Computed values

With PET-OMAD-S (machine-learned potential), we obtain for rhombohedral Tl$_{2}$Ga$_{2}$AlSb$_{5}$ (space group R3m, No. 160) a G$_{H}$ of 18.75 GPa, a Young's modulus E in the Hill approximation of 49.12 GPa, a C11 of 71.30 GPa, a C12 of 28.59 GPa, a C13 of 27.30 GPa and a C33 of 79.19 GPa.

Calculations on tetragonal TiCu$_{2}$Pt (space group P4mm, No. 99) with MACE-MPA-0 (machine-learned potential) yield a G$_{H}$ of 44.79 GPa, a Young's modulus E in the Hill approximation of 121.6 GPa, a C11 of 176.8 GPa, a C12 of 108.9 GPa, a C13 of 134.7 GPa and a C33 of 175.7 GPa.

Calculations on hexagonal Ti$_{6}$Ge$_{2}$Si (space group P-62m, No. 189) with MACE-MPA-0 (machine-learned potential) yield a G$_{H}$ of 80.23 GPa, a Young's modulus E in the Hill approximation of 204.6 GPa, a C11 of 265.2 GPa, a C12 of 110.3 GPa, a C13 of 112.3 GPa and a C33 of 184.6 GPa.

With PET-MAD-S 1.6 (machine-learned potential), we obtain for Nb2PdPt5 (space group C222) a G$_{H}$ of 97.62 GPa, a Young's modulus E in the Hill approximation of 253.4 GPa, a highest phonon frequency at q = 0 for the cell used in the calculation of 195.7 cm-1, an enthalpy of mixing ΔH$_{mix}$ from the I4/mmm end members NbPd$_{3}$ and NbPt$_{3}$ of 0.013 meV/atom, a Poisson's ratio from the Hill-averaged bulk and shear moduli of 0.298 and a polycrystalline longitudinal sound velocity of 4.485 km/s.

Calculations on monoclinic YScCu$_{2}$Te$_{4}$ (space group P2/m, No. 10) with PET-OMat-S (machine-learned potential) yield a G$_{H}$ of 21.81 GPa, a Young's modulus E in the Hill approximation of 55.75 GPa, a Poisson's ratio from the Hill-averaged bulk and shear moduli of 0.278, a polycrystalline longitudinal sound velocity of 3.493 km/s, a polycrystalline shear wave velocity of 1.937 km/s and a θ$_{D}$ from the mean sound velocity of 212.7 K.

With PET-OMAD-S (machine-learned potential), we obtain for tetragonal ScPt$_{2}$In (space group P4/mmm, No. 123) a G$_{H}$ of 43.37 GPa, a Young's modulus E in the Hill approximation of 118.2 GPa, a C11 of 173.8 GPa, a C12 of 140.9 GPa, a C13 of 110.1 GPa and a C33 of 220.5 GPa.

Calculations on rhombohedral Ag$_{3}$SeF (space group R3, No. 146) with PBEsol+D3 (remark: doubtful: it relaxed to a cell whose proportions differ from the given one's by over 8%) yield a G$_{H}$ of 6.68 GPa, a Young's modulus E in the Hill approximation of 19.50 GPa, a C11 of 119.4 GPa, a C12 of 106.1 GPa and a C13 of 51.01 GPa.

With MACE-MPA-0 (machine-learned potential), we obtain for hexagonal Mn$_{5}$Fe (space group P-62m, No. 189) a G$_{H}$ of 81.09 GPa, a Young's modulus E in the Hill approximation of 218.2 GPa, a C11 of 367.9 GPa, a C12 of 196.9 GPa, a C13 of 143.5 GPa and a C33 of 414.6 GPa.